Simulation summary

Q: What does LDA give for Mg₂PtAg₃O₆(100) [C2/m] (7.6-Å-thick slab)?
A: The work function Φ is 5.9 eV.

Task: estimate the PBEsol result for a (110) film of CsSnS₃ (~7 Å thick, outermost S replaced by O).
Answer: valence band maximum below the vacuum level 4.7 eV

Task: estimate the r2SCAN result for RbAu₂AsS₄(001) [I222] (8.6-Å-thick slab).
Answer: E_surf 0.1 J m⁻²

Q: What does BEEF-vdW give for Pb₅CdS₆(010) [C2/m] (18.5-Å-thick slab) (remark: doubtful: it includes the strain energy of another functional's geometry)?
A: The E_surf is 0.4 J m⁻².

Task: estimate the PBEsol result for a (11-20) film of CaAuAs (about 11 Å thick (on the ordered crystal's own axes), with Bi for the outermost As).
Answer: mean nearest-neighbour (NN) spacing 2.713 Å, thickness between the outermost atoms 9.980 Å and minimum distance d_min from a substitution site to any atom in the rest of the slab 2.686 Å

Task: estimate the HSE06 result for Ti-site Gd (Gd_{Ti}) in TiS₂ (titanium(IV) sulfide) [I4₁/amd] (site fraction 1/8) (remark: doubtful).
Answer: total magnetic moment per cell 7 Bohr magnetons and maximum local spin moment 6.855 Bohr magnetons

Q: What does MVS give for KAlS₂ [C2/c] (remark: doubtful)?
A: The directionally averaged hole effective mass (harmonic mean) is 2.398 m_0.

Q: What does mBEEF give for Al-site In (In_{Al}) in MoCuAl₂ [P4/mmm] (25% In-doped)?
A: The electronic DOS in a window of about ±0.4 eV centered on the Fermi energy is 0.414 states/eV per atom, the spin polarization near EF is 18.04 %, the total magnetic moment per cell is 1.169 Bohr magnetons and the maximum local spin moment is 0.517 Bohr magnetons.

Task: estimate the HSE06 result for Rb₃Li₂I₅(010) [Immm] (12.2-Å-thick slab).
Answer: E_surf 0.1 J m⁻²

Q: What does PBEsol give for a neutral As vacancy (next to 1 As and 3 Pt) in Pt3AuAs8 [R-3] (24-atom cell, from the pure elements)?
A: The formation enthalpy is 2.6 eV.

Task: estimate the HSE12 result for Pb₈Se₃Te₂S₃ [P2/m].
Answer: median photon energy of the optical transitions 3.136 eV

Task: estimate the PET-OMAD-S (machine-learned potential) result for neutral antisite In on the Ti sublattice (In_{Ti}) in TiPd₆In [P4/mmm] (vs. pure elements, 32 atoms/cell).
Answer: formation enthalpy 1.2 eV

Q: What does PET-MAD-S 1.6 (machine-learned potential) give for RaAg₂SnSe₄ [I222]?
A: The volume per atom is 30 Å³ per atom.

Task: estimate the r2SCAN result for P-site C (C_{P}) (4-fold site) in LaCu₄P₃ [P4/mmm] (site fraction 1/12).
Answer: ΔE_sub 3.3 eV

Q: What does HSE06 give for L10 VIr(101) [P4/mmm] (17.4-Å-thick slab) (remark: doubtful: it includes the strain energy of another functional's geometry)?
A: The E_surf is 2.0 J m⁻².

Task: estimate the rMS-RPBEl result for Y₄Ag₃Ga [R3̄m].
Answer: electronic DOS in a window of about ±0.4 eV centered on the Fermi energy 0.737 states/eV per atom